We ran r²SCAN on a neutral O interstitial in Ti3CS (Cmcm) (30-atom cell) and found that its density of states within about 0.4 eV of the Fermi energy is 0.429 states/eV per atom.

We ran OFR2 on a chlorine-for-carbon substitution in alpha-Ta2C (P-3m1) (25% Cl) and found that its density of states within about 0.4 eV of the Fermi energy is 0.474 states/eV per atom.

When a Sc7Ge2Te2(010) slab (Imm2) (6.9 Å film) is calculated with GGA-PBEsol, the surface formation energy is 1.6 J m-2.

When YCo2Ga2 (I4/mmm) is calculated with MACE-MPA-0 (machine-learned potential) (remark: without LO-TO splitting), the ω_max(Γ) is 265 cm^-1.